Q: What does r2SCAN+rVV10 give for the band of the Si-O stretch of OH bonded to Si (mixed with the motion of the slab's own bonds; the lower in wavenumber of 2 such; one mode per cell) at the reacting site before the step O-HfCl3* + N2H4 → O-HfCl2(NHNH2)* + HCl (earlier: HfCl4 binds at O-H and loses Cl as HCl) on hydroxylated α-cristobalite SiO2(101) (single silanols, 4.9 OH/nm²) (slab model with a cell area of 1.6 nm²)?
A: The mean length of the bonds involved in the stretch is 1.634 Å, the longitudinal Cartesian force constant between the bonded atoms is 25.3 eV/Å² and the weight of the assigned motion in the band is 72 %.